DFT results

* interfacial Si in the Ir(111)/Si3N4(0001) coincidence interface (beta polymorph of Si3N4), one solute atom per 1.60 nm², matched at 25:3 surface cells, rotated by 30°, Si3N4 strained by 3.2% and 3.2%: RPBE (remark: not checked against measurements; an idealized interface, with no sites tried inside the Si3N4) segregation energy at the preferred site with respect to the substitutional position in bulk Ir (negative = exothermic) -1.07 eV
* clean tungsten (110) surface, reaction Hf(MeCp)2Me(OMe) → Hf(MeCp)2(OMe)* + Me* (Hf(MeCp)2Me(OMe) = methoxo(methyl)bis(methylcyclopentadienyl)hafnium) at a full inhibitor layer of 3-hexyne (bound by hexyne → C6H9* + ½ H2; 3.4 per nm²), 1.48 nm² cell, gas at 10 Pa: transition-state theory on r²SCAN+rVV10 (remark: not checked against measurements; with estimated vibrations) log10 of the frequency factor for reaction of the adsorbed molecule in s⁻¹ at 250 °C 9.7, log10 of the forward rate constant from the adsorbed state (s⁻¹) at 250 °C -18.2
* dissociative electron capture by gaseous Co(CO)(NO) to form the Co(NO)⁻ anion and neutral CO: CCSD(T)//ωB97X-D3(BJ) (remark: not checked against measurements; some of this molecule's thresholds have a large triples correction) Eth (thermochemical, 0 K) 0.72 eV
* carbon (C) (space group Fd-3m), substitutional Hg, net spin 1 μB at charge -1 and 0 μB at charge -2: DD-r²SCAN (remark: such values missed their lab check) vertical photoluminescence energy for electron capture at charge -1 1.52 eV, E_abs for electron photoemission to the conduction band from q = -2 (vertical) 1.76 eV, Eem^vert (h⁺ capture, initial q = -2) 3.82 eV, vertical optical ionization energy, hole to the valence band, initial charge state -1 4.07 eV
* amorphous In-Ga-Zn oxide (In:Ga:Zn = 1:1:2), Zn atom (bonded to 4 O; 3.44 Å from the defect) at an O vacancy (charge 0; the missing O was bonded to 2 Ga and 1 Zn; nearest metals Ga at 1.5 Å, Ga at 1.8 Å, Ga at 3.2 Å, Zn at 3.3 Å and Zn at 3.4 Å): LAK on r²SCAN geometries (remark: such values missed their lab check; a learned potential made the glass; includes a lasting rearrangement of the glass) ⁶⁷Zn NQCC (C_Q) -18.1 MHz
* amorphous multicomponent oxide with In, Ga and Zn cations in a mole ratio of 1:2:1, Zn atom (bonded to 5 O at 1.92 to 2.37 Å), defect-free, quenched sample 3: HSE06 on r²SCAN geometries (remark: such values missed their lab check; a learned potential made the glass) ⁶⁷Zn NQCC (C_Q) -19.0 MHz
* zinc-blende indium arsenide (space group F-43m), arsenic monovacancy (V_As), charge +1, no free-carrier scattering, 1e20 defects/cm³: r²SCAN + T-matrix and Boltzmann transport (remark: this method missed its lab check on dopants that give free carriers; the defect's scattering is probably a little low; the host's gap nearly or wholly closes in this functional; a lower structure may have been missed; this charge state may not be the stable one) mean defect-induced phonon scattering rate at 0.5 THz 0.76 ns⁻¹, mean defect-induced phonon scattering rate at 1 THz 76 ns⁻¹, mean defect-induced phonon scattering rate at 1.5 THz 60 ns⁻¹, mean defect-induced phonon scattering rate at 2 THz 74 ns⁻¹
* O vacancy near the amorphous Al2O3/amorphous InGaZnO4 interface, 5.1 Å into the amorphous Al2O3 from interface 1, total charge 0, reaction: the O vacancy + H2 → 2 H on its cations: r2SCAN meta-GGA (remark: one path at one site in one model; only H's modes are counted, with one too many at the saddle; not checked against measurements) zero-point energy contribution to the forward reaction barrier for hydrogen (¹H) -0.121 eV, zero-point energy contribution to the forward reaction barrier for deuterium -0.086 eV, zero-point contribution to the barrier of the back reaction with hydrogen -0.192 eV, ZPE(transition state) − ZPE(final state) for deuterium -0.136 eV, zero-point vibrational energy (ZPVE) correction to the energy of reaction, with H 0.071 eV, ΔZPE of reaction for D 0.050 eV
* Ge(111), with one H on each top Ge atom, etch step (*Ge)3GeH + NH3(g) → (*Ge)2GeH(NH2) + *GeH (NH3 breaking the Ge-Ge back bond), 1.25 nm² cell: HSE06-D3(BJ)//r²SCAN+rVV10 (remark: not checked against measurements) adsorption energy E_ads before reaction (negative = exothermic) -0.14 eV, energy of the product state with respect to the non-interacting reactants 1.26 eV
* L21 MgNi2Sn: r2SCAN meta-GGA (remark: not checked against measurements) contribution of open sheets to the total Fermi surface area 88 %, closed hole pocket share of the Fermi surface area 12 %
* m-hafnium oxide, Ti in an interstitial position, charge -1, spin 1/2, about C1 symmetry, nucleus: Ti with 6 O at 2.05 to 2.64 Å and 3 Hf at 2.51 to 2.79 Å, part of the defect and with the most spin: PBEsol on HSE06 geometries (remark: transition-metal guests' couplings missed their lab check; much of the isotropic part may be the PAW potential's error; the orbital term is left out, and may be large) ⁴⁷Ti Fermi contact term a_iso -8.57 MHz
* gaseous TaCl3(OEt), name: trichloro(ethoxo)tantalum: binary-encounter-Bethe (BEB) theory on Hartree-Fock orbitals with an ωB97M-V threshold (remark: not checked against measurements; Hartree-Fock's electronic state may differ from DFT's) total ionization cross section at an incident electron energy of 50 eV 18.0 Å², total ionization cross section at an incident electron energy of 70 eV 19.3 Å², total ionization cross section at an incident electron energy of 100 eV 18.9 Å², total ionization cross section at an incident electron energy of 200 eV 15.1 Å², total ionization cross section at an incident electron energy of 500 eV 8.86 Å², total ionization cross section at an incident electron energy of 1000 eV 5.38 Å²